Simulation summary

monoclinic ordered Ge0.5Sn0.5Te0.5Se0.5 in Cm, No. 8 by SevenNet-0 (machine-learned potential) (remark: doubtful: it relaxed to a cell whose proportions differ from the given one's by over 8%) => θD from elastic constants 110.6 K
trigonal InMnVCl6 in P312, No. 149 by PBEsol => θD from elastic constants 193.4 K
K2Na2PbO4 in C2/m by PBEsol => θD from elastic constants 315.2 K
rhombohedral GeHfO3 in R3m, No. 160 by PBEsol => θD from elastic constants 353.5 K
orthorhombic Ra3BaO4 in Cmmm, No. 65 by optPBE-vdW => θD from elastic constants 238.3 K
cubic CoRh2In in Fm-3m, No. 225 by PBEsol => θD from elastic constants 292.6 K
cubic Sc4PN3 in Pm-3m, No. 221 by HISS => θD from elastic constants 813.8 K
orthorhombic ordered InAs0.4Sb0.6 in Imm2, No. 44 by PET-OMat-S (machine-learned potential) => θD from elastic constants 202.4 K
rhombohedral PbB2HfO6 in R-3, No. 148 by PBEsol => θD from elastic constants 380.9 K
orthorhombic TiPtZn in Cmcm, No. 63 by HSE06 => θD from elastic constants 295.6 K
tetragonal Pt2CuAl in I4/mmm, No. 139 by PBEsol => θD from elastic constants 330.7 K
orthorhombic TaWMo2P4 in Amm2, No. 38 by PBEsol => θD from elastic constants 520.1 K
rhombohedral Au3NbS3Te in R3m, No. 160 by PBEsol => θD from elastic constants 190.6 K
orthorhombic B5As2Sb3 in Imm2, No. 44 by PET-OMat-S (machine-learned potential) => θD from elastic constants 512.6 K
monoclinic ordered Ga0.5Al0.5BN2 in Cm, No. 8 by SevenNet-l3i5 (machine-learned potential) => θD from elastic constants 776.1 K
triclinic In3BiSb4O12 in P1, No. 1 by SevenNet-l3i5 (machine-learned potential) => θD from elastic constants 210.4 K